| Crystal | Space group | Method | Lattice contribution to the thermal conductivity at 300 K, maximum over all directions (Boltzmann transport, HSE06) [W m-1 K-1] |
|---|---|---|---|
| Ge1 N4 Si2 | #9 | hybrid DFT (HSE06) | 94.72 |